DFT results

| Compound | Space group | Case | Method | Result |
|---|---|---|---|---|
| monoclinic barium palladium phosphide (BaPd8P2) | C2/m | (0 0 1) surface, t_film = 22.5 Å | HISS | DOS near EF (about ±0.2 eV) 0.259 states/eV per atom |
| CdB2GeO6 | R-3 | - | DD-PBE0 | computed largest spacing between adjacent energy levels near the Fermi level 6.649 eV; computed energy gap between occupied and unoccupied states 6.649 eV |